Calculated properties

Within DFT (PBEsol), MgRh4Se8 in F-43m, No. 216 (remark: without LO-TO splitting) is found to have a highest optical phonon frequency at Γ of 291 1/cm.

Within DFT (PBEsol), ordered Mg0.5Zn0.5Pd in P4/mmm, No. 123 (remark: without LO-TO splitting) is found to have a highest optical phonon frequency at Γ of 281 1/cm.

Within EAM (force field), Zr2AgAl in I4/mmm, No. 139 (remark: without LO-TO splitting) is found to have a highest optical phonon frequency at Γ of 234 1/cm.

MoRh4Pt4 in I4/mmm, No. 139 was studied in SevenNet-0 (machine-learned potential) (remark: without LO-TO splitting), where its highest optical phonon frequency at Γ equals 177 1/cm.